First-principles data

When 4H-SiC(000-1), with one H on each top C atom, after adsorbing 4.1 HF per nm² (0.98 nm² cell) is calculated with r2SCAN+rVV10 (remark: a rebuilt layer, which a real surface needn't reach; on the hexagonally stacked one of this polytype's two terraces), the mean Bader charge before the modification (lifted surface Si bonded to 3 F of the added atoms) is 2.91 e, the mean Bader charge after the modification (lifted surface Si bonded to 3 F of the added atoms) is 3.26 e, the mean length of the intact back bonds to C before the modification (lifted surface Si bonded to 3 F of the added atoms) is 1.873 Å and the mean length of the intact back bonds to C after the modification (lifted surface Si bonded to 3 F of the added atoms) is 1.814 Å.
When a Ga atom (bonded to 5 O; to 4 O without the defect; 3.73 Å from the defect) at an O vacancy (charge +2; the missing O was bonded to 3 Ga; nearest metals Ga at 2.0 Å, Ga at 2.1 Å, Ga at 2.2 Å, In at 3.2 Å and Ga at 3.7 Å) in amorphous InGaO_x (In/Ga = 1/2) is calculated with r2SCAN (remark: not checked against measurements; a learned potential made the glass; includes a lasting rearrangement of the glass; without the cell's charged background, about 0.2 eV higher per unit of positive charge; with the core hole its sign may differ), the initial-state Ga 1s binding-energy shift (relative to its element's mean in the defect-free film) is 0.54 eV and the initial-state Ga 1s binding-energy shift (relative to the same atom without the defect) is 0.03 eV.